1. CaInZnSi$_2$ in I$\bar{4}$m2, no. 119: r2SCAN density of states within about 0.2 eV of the Fermi energy 0.283 states/eV per atom
2. La$_3$Sb$_2$Te in P$\bar{3}$m1, no. 164: PBEsol elastic constant C$_{33}$ 79.98 GPa, elastic constant C$_{44}$ 50.88 GPa, Poisson's ratio ν$_H$ in the Hill approximation 0.275, longitudinal acoustic velocity (polycrystalline average) 3.914 km s⁻¹, v$_t$ (polycrystal) 2.182 km s⁻¹, θ$_D$^el 224.8 K